Computed values

[AM05] ordered MgAgAs0.5P0.5 (P4/nmm), superlattice with 2/2 periodicity (remark: doubtful: it includes the strain energy of another functional's geometry): enthalpy of formation = -0.28 eV per atom
[HSE06] CsAuCl4 (cesium gold chloride) (C2/c): enthalpy of formation = -1.02 eV per atom
[r²SCAN+rVV10] 3R-NbS2: electronic DOS in a window of about ±0.4 eV centered on the Fermi energy = 0.693 states/eV per atom
[SOGGA11] ordered Mo0.5W0.5Pt2Co (C2/m), superlattice with 2/2 periodicity: electronic DOS in a window of about ±0.4 eV centered on the Fermi energy = 0.988 states/eV per atom, spin polarization ratio near the Fermi energy = -13.00 %, largest local magnetic moment (spin contribution) = 0.661 Bohr magnetons
[BLYP+SOC] K2FeRuO6 (Fm-3m), 1 + 1 superlattice: magnetization M = 0.32 μ_B/atom
[r²SCAN+D3(BJ)] ZnSnO3, sheet, two layers, turned 180°, O over a deeper O: lattice parameter along the a axis = 3.246 Å, mean distance to the closest neighbouring atom = 2.014 Å, thickness t measured between outermost atomic centres = 11.41 Å, distance between the centres of the two layers = 7.068 Å
[SCAN+rVV10] SrCuO2 (Cmcm): electronic DOS in a window of about ±0.4 eV centered on the Fermi energy = 0.175 states/eV per atom
[optPBE-vdW] BC2MoW (Imm2), superlattice with 3/3 periodicity: electronic DOS in a window of about ±0.4 eV centered on the Fermi energy = 0.477 states/eV per atom
[HSE06+D3(BJ)] LiTlCl4 (lithium thallium chloride) (C2/m): atomic volume = 23.1 A^3/atom
[r2SCAN] intermetallic MoWCoNi (P4/mmm), superlattice with 2/2 periodicity: magnetization M = 0.28 μ_B/atom
[HSE06+BSE] FSeY (C2/m): ground-state direct-exciton binding energy = 0.412 eV, refractive index at 589 nm including excitonic effects = 2.386
[PBEsol+SOC] Ti2AgAu (Pmm2), 3 + 3 superlattice: computed band gap Eg = 0.00 eV
[r2SCAN] AsLaRu2Si (I4mm): electronic DOS in a window of about ±0.4 eV centered on the Fermi energy = 0.405 states/eV per atom
[SG4] ordered Ta0.5Nb0.5Mo4 (P4/m), superlattice with 1/1 periodicity: electronic DOS in a window of about ±0.4 eV centered on the Fermi energy = 0.526 states/eV per atom
[PBEsol] Ba3SSeTe (P2/c), superlattice with 2/2 periodicity: enthalpy of formation = -1.96 eV per atom
[vdW-DF3-opt1] alpha-Ti (P63/mmc): electronic DOS in a window of about ±0.4 eV centered on the Fermi energy = 1.292 states/eV per atom